First-principles data

Task: estimate the HISS result for Ba2Pd6AlSb(11-20) surface [R-3m] (13.7 Å thick film) (remark: doubtful: it includes the strain energy of another functional's geometry).
Answer: surface energy 0.83 J/m²